Simulation summary

Compound & Space group & Case & Method & Remark & Result & measured \\
\hline
P4/mmm FePt(100) on Fm-3m NiSi2(110) & - & - & r2SCAN+rVV10 & - & work of separation 4.09 J/m²; shortest distance across 2.51 Å; contact potential 0.03 eV & - \\
NiSi(100) film on Si(111) substrate, Zr on the Ni site at the interface & - & 1.3×10¹⁴/cm² & hybrid DFT (HSE06) & another sort of site lies lower; an idealized interface; the same calculation in r2SCAN failed its lab check & shift of the electron barrier (doped less clean) 0.08 eV & - \\
YNiSb(100) on top of LaSF(001) & - & - & r2SCAN+rVV10 & - & work of separation 1.22 J/m²; shortest distance across 2.33 Å; interface dipole -0.65 eV & - \\
GaPt/ZrO₂ stack & - & - & r2SCAN with HSE06 band edges & a learned potential made the glass; doubtful & hole barrier 3.68 eV & - \\
SnF₃(100) on top of Ba₂SnO₄(001) & - & - & r2SCAN+rVV10 & - & work of separation 1.25 J/m²; shortest distance across 2.15 Å; interface dipole 4.18 eV & - \\
AgSbF₆(100) on top of FeSi(100) & - & - & r2SCAN+rVV10 & - & work of separation 1.00 J/m²; shortest distance across 2.10 Å; interface dipole 0.76 eV & - \\
crystalline CuRu/ZrO₂ stack, with 4.5 interfacial O atoms per nm² & - & - & r2SCAN with HSE06 band edges & a learned potential made the glass; doubtful & hole barrier 2.71 eV & - \\
Cmcm ScSi(010) on F-43m NbFeSb(110) & - & - & r2SCAN+rVV10 with HSE06 band edges & this method failed a lab check: a barrier's change between two metals on one substrate & electron barrier 0.70 eV; hole barrier 0.56 eV & - \\
Fm-3m Au(100) on Pbam PbZrO3(001) & - & - & r2SCAN+rVV10 & - & shortest distance across 2.28 Å; interface dipole 1.30 eV & - \\
P-6m2 WN(10-12) on Cmc21 BaZnF4(010) & - & - & r2SCAN+rVV10 with HSE06 band edges & this method failed a lab check: a barrier's change between two metals on one substrate & electron barrier 0.88 eV; hole barrier 6.28 eV & - \\
P21/c La2SiO5(010) on Pnnm In4Te3(010) & - & - & r2SCAN+rVV10 & - & work of separation 0.52 J/m²; shortest distance across 2.17 Å; interface dipole -1.30 eV & - \\
FeGa₃(111) on top of hexagonal BN(0001) & - & - & r2SCAN+rVV10 & - & work of separation 0.31 J/m²; shortest distance across 2.95 Å; interface dipole 0.50 eV & - \\
monolayer WSSe (Se side down) on TiN(100) & - & - & r2SCAN+rVV10 & - & unrelaxed work of separation 0.554 J/m²; spacing 3.141 Å; work function of the contact 2.857 eV; change of vacuum level on adding the sheet 1.438 eV & - \\
NbC on Si(110) & - & - & r2SCAN with HSE06 band edges & this method failed its lab check & electron barrier 0.38 eV; hole barrier 0.74 eV & - \\
4H-SiC–Zr₀.₆Si₀.₄O₁.₇₁N₀.₁₉ interface & - & - & DFT (r2SCAN) & a learned potential made the glass & insulator density 3.962 g/cm³; insulator's optical permittivity 3.604 & - \\
Fm-3m TaN(100) on I222 Ag2BaSnS4(001) & - & - & r2SCAN+rVV10 with HSE06 band edges & this method failed a lab check: a barrier's change between two metals on one substrate & electron barrier 0.33 eV; hole barrier 0.99 eV & - \\
R-3m PtCoO2(01-12) on I-42d ZnSiAs2(101) & - & - & r2SCAN+rVV10 with HSE06 band edges & this method failed a lab check: a barrier's change between two metals on one substrate & electron barrier 1.14 eV; hole barrier 0.56 eV & - \\
Y₃Si₅/InAs(001) & - & - & DFT (r2SCAN) & - & interface energy 0.52 J/m² & - \\
Nb₄O₅(100) on top of Zr₉S₂(110) & - & - & r2SCAN+rVV10 & - & work of separation 3.79 J/m²; shortest distance across 2.10 Å; contact potential 0.91 eV & - \\
beryllium telluride (BeTe) & F-43m & - & hybrid DFT (HSE06) & - & calculated band gap with spin-orbit coupling 2.39 eV & band gap 2.8 eV (indirect) \\
VRh/AlSb(001) & - & - & r2SCAN with HSE06 band edges & this method failed its lab check & electron barrier 1.04 eV; hole barrier 0.53 eV & - \\
CrCl₃(0001) deposited on InGa₃N₄(010) [wurtzite (11-20)] & - & - & r2SCAN+rVV10 with HSE06 band edges & - & valence offset (film less substrate) -2.33 eV; conduction offset (film less substrate) -0.61 eV & - \\
LaRh₂/Si(111) & - & - & DFT (r2SCAN) & - & interface energy -1.44 J/m² & - \\
cuprous bromide (CuBr) & F-43m & - & DFT (r2SCAN) & a coarse k-mesh leaves it low & electronic permittivity 5.0 & electronic permittivity 4.08 (zincblende) \\